First-principles data

Formula  Symmetry  Case  Theory  Remark  Result
monoclinic Nb2Te3  P21/m  (010) face, 3.6-Å-thick slab  DFT-HSE06  -  calculated band gap 0.43 eV
tetragonal MnZnGa2  P4/mmm  rhenium-on-manganese substitution (Re_Mn), sublattice concentration 1/8  HSEsol  -  density of states within about 0.4 eV of the Fermi level 0.236 states/eV per atom; spin polarisation near the Fermi level -2.26 %; net spin moment of the cell 1.848 μB; largest spin moment on one atom 4.077 μB
tetragonal La5CoSn  P4/mmm  -  PBEsol+DMFT  -  largest lasting moment of a d shell in the paramagnet 0.282 μB; largest instantaneous moment of a d shell 1.509 μB
monoclinic Ca5MnSe6  C2/m  -  DFT (LDA)  -  largest spin moment on one atom 4.738 μB
AlIn2GaN4  I-4  -  DFT-HSE06  doubtful: it includes the strain energy of another functional's geometry  energy of mixing from In3GaN4 and Al3GaN4 in the I-42m structure 7.283 meV/atom
orthorhombic Mo4NiCuAl10  Pmmm  neutral missing molybdenum atom (V_Mo) (site 2 of 3), 32-atom supercell, referenced to the pure elements  SevenNet-l3i5 (machine-learned potential)  -  defect formation energy 1.21 eV
rhombohedral Ti4Ru3  R-3  -  DFT (LDA)  doubtful: it includes the strain energy of another functional's geometry  energy of formation -0.65 eV/atom
Co4PdPt4Ni4  I4/m  -  PET-OMat-S (machine-learned potential)  -  bulk modulus 185 GPa
tetragonal Pd4SiP  I41/amd  (110) face, 4.0-Å-thick slab  DFT-r2SCAN  -  mean distance to the nearest neighbour 2.394 Å; distance between the film's outermost nuclei 1.915 Å; shortest distance between two atoms 2.374 Å
tetragonal Mg2TiRh4In  P4/mmm  neutral missing rhodium atom (V_Rh), 32-site supercell  BLYP  -  density of states within about 0.4 eV of the Fermi level 0.320 states/eV per atom
orthorhombic TaNb2W4Mo  Pmmm  neutral missing molybdenum atom (V_Mo), 32-site supercell  HISS  -  density of states within about 0.4 eV of the Fermi level 0.485 states/eV per atom
orthorhombic HfRh6Al5  Cmmm  (010) face, 6.3-Å-thick slab  DFT-PBEsol  -  work function 4.87 eV
PbO2  Pnma  (001) surface, 14.1 Å film  AM05  doubtful: the cells may differ in a second way, such as a distortion that only some of them made, so their differences needn't come from the stated change  electron affinity 7.52 eV
In5AlPSb5  P1  neutral P-on-Sb antisite (site 2 of 5), 36-atom cell, from the pure elements  SevenNet-l3i5 (machine-learned potential)  -  defect formation energy -0.18 eV
orthorhombic ordered AlP0.6Sb0.4  Imm2  neutral antisite aluminum on the phosphorus sublattice (Al_P) (site 2 of 2), 50-site supercell  r2SCAN+D4  doubtful: the moment doesn't fit the electron count, so bands are partly filled on this k-mesh  calculated widest gap near the Fermi level 0.346 eV; calculated gap between filled and empty levels 0.000 eV
orthorhombic KAuSe  Cmcm  (010) face, 12.2-Å-thick slab  DFT-r2SCAN  -  calculated smallest direct gap 2.267 eV